compound  space group  system  theory  result
Ni2NbIn(111) slab  Fm-3m, #225  spin-paired calculation  r2SCAN meta-GGA  surface energy 1.87 J/m2
Ca8La8Mn7Fe8SiO48  P1, #1  -  r2SCAN+U  calculated bandgap 1.83 eV